{"formula": "β-Si₃N₄", "case": "C interstitial, M_tot = 1 μ_B at q = -3, M_tot = 0 μ_B at q = -4, metastable state at q = -3", "xc": "r2SCAN + one-dimensional multiphonon theory with HSE06 coupling", "remark": "one charge is never the lowest (negative U); the same atoms are lower as another defect; an unsure charge correction; the repulsion is overstated; such values missed their lab check badly, and real capture can be far faster", "direct multiphonon electron capture cross-section at room temperature, charge state -3 [cm²]": 4.2e-23}
{"formula": "GaN", "case": "Au-on-Ga substitution, net magnetization 3 μB (q = +1), 2 μB (q = 0)", "xc": "DD-r2SCAN + one-dimensional multiphonon theory with HSE06 coupling", "remark": "such values missed their lab check badly, and real capture can be far faster", "direct multiphonon hole capture cross-section at room temperature, charge state 0 [cm²]": 1.5e-16}
{"formula": "m-HfO₂", "case": "Bi-on-Hf substitution, net magnetization 0 μB (q = +1), 1 μB (q = 0)", "xc": "r2SCAN + one-dimensional multiphonon theory with HSE06 coupling", "remark": "one charge is never the lowest (negative U); other routes probably dominate; such values missed their lab check badly, and real capture can be far faster", "direct multiphonon electron capture cross-section at room temperature, charge state +1 [cm²]": 8.1e-23}
{"formula": "Si2N2O", "sg": "Cmc21", "case": "vacancy of Si, net spin 0 μB at charge 0 and 1 μB at charge -1, in a metastable form at charge -1", "xc": "HISS + one-dimensional multiphonon theory with HSE06 coupling", "remark": "one charge is never the lowest (negative U); such values missed their lab check badly, and real capture can be far faster", "direct multiphonon electron capture cross-section at room temperature, charge state 0 [cm²]": 8.2e-24}